First-principles data

At the PBE level, CdZnSSe (R3m) (remark: doubtful: it includes the strain energy of another functional's geometry) shows an E$_{form}$ of -0.6 eV atom⁻¹.
According to PET-OMAD-S (machine-learned potential), a two-dimensional crystal of HfNbSe$_{4}$ (P2/m) (layer number N = 1) (remark: doubtful: it includes the strain energy of another functional's geometry) has an E$_{form}$ of -1.0 eV atom⁻¹.
At the LDA level, Cd$_{4}$SO$_{3}$ (Pm-3m) shows an E$_{form}$ of -1.1 eV atom⁻¹.
According to PBE+D3(BJ), InGaSSe (P3m1) has an E$_{form}$ of -0.6 eV atom⁻¹.
At the PBEsol+D3(BJ) level, wurtzite ZnO (P63mc) shows an E$_{form}$ of -1.5 eV atom⁻¹. In experiments on ZnO (P63mc), the formation enthalpy is -350.5 kJ/mol (hexagonal, 298 K).
According to PBE, BaSrHfZrO$_{6}$ (I-4) has an E$_{form}$ of -3.4 eV atom⁻¹.
At the PBEsol level, La$_{3}$Rh$_{3}$Sn$_{2}$Sb (Amm2) shows an E$_{form}$ of -0.9 eV atom⁻¹.
According to SevenNet-l3i5 (machine-learned potential), KNa$_{2}$AsO$_{4}$ (I-42m) has an E$_{form}$ of -1.7 eV atom⁻¹.
At the AM05 level, Ga$_{4}$Al$_{2}$P$_{3}$N$_{3}$ (C222) shows an E$_{form}$ of -0.5 eV atom⁻¹.
According to PBEsol, SnSi$_{5}$Ge$_{5}$C (Pm) (remark: doubtful: it includes the strain energy of another functional's geometry) has an E$_{form}$ of 0.2 eV atom⁻¹.
According to PBEsol, Ti$_{2}$CoAuGe$_{2}$ (Pmn2$_{1}$) has an E$_{form}$ of -0.5 eV atom⁻¹.
According to PBE+D4, KNaTe (Pnma) (remark: doubtful: it includes the strain energy of another functional's geometry) has an E$_{form}$ of -0.9 eV atom⁻¹.
According to LDA, Ta$_{2}$Nb$_{4}$C$_{3}$ (C2/m) has an E$_{form}$ of -0.6 eV atom⁻¹.
At the MACE-MPA-0 (machine-learned potential) level, Y$_{2}$AlSi$_{2}$ (Immm) shows an E$_{form}$ of -0.7 eV atom⁻¹.
According to MACE-MPA-0+D3(BJ) (machine-learned potential), Bi$_{2}$Sb$_{2}$S$_{3}$Te$_{3}$ (C2/m) has an E$_{form}$ of -0.3 eV atom⁻¹.
At the LDA level, W$_{4}$Re$_{3}$ (I4mm) shows an E$_{form}$ of 0.1 eV atom⁻¹.
At the r²SCAN level, Si$_{4}$GeCSn$_{2}$ (Cm) shows an E$_{form}$ of 0.3 eV atom⁻¹.
According to PBE+D3(BJ), VSn2S6 (C2/m) has an E$_{form}$ of -0.6 eV atom⁻¹.
At the SevenNet-0 (machine-learned potential) level, PbSnO$_{2}$ (P2$_{1}$/m) (remark: doubtful: it includes the strain energy of another functional's geometry) shows an E$_{form}$ of -1.3 eV atom⁻¹.
At the r²SCAN level, Hf2SnGeO8 (Immm) (remark: doubtful: it includes the strain energy of another functional's geometry) shows an E$_{form}$ of -2.8 eV atom⁻¹.
At the PET-OMAD-S+D3(BJ) (machine-learned potential) level, K2Te (Fm-3m) shows an E$_{form}$ of -1.0 eV atom⁻¹.
At the SevenNet-l3i5 (machine-learned potential) level, a two-dimensional crystal of CuSe (P4/nmm) (layer number N = 1) (remark: doubtful: it includes the strain energy of another functional's geometry) shows an E$_{form}$ of -0.1 eV atom⁻¹.
According to MACE-MPA-0 (machine-learned potential), ScInAlGaO6 (R3) has an E$_{form}$ of -2.6 eV atom⁻¹.
At the PBEsol level, GeSi$_{11}$ (P-4m2) shows an E$_{form}$ of 0.0 eV atom⁻¹.